Formula  System  Method  Remark  Isotropic hyperfine parameter a(⁶⁹Ga) [MHz]  ⁶⁹Ga anisotropic hyperfine parameter b (A∥ = a + 2b) [MHz]
α-GaN  missing Ga atom adjacent to a Sn atom occupying a Ga lattice site, charge +1, spin 3/2, about Cs symmetry, nucleus: Ga with 4 N at 1.92 to 1.95 Å, 3.91 Å from the atom with the most spin, mean of 2 alike  HSE06  the ground state is unsure; the isotropic part lacks core polarization  -35.8  -0.38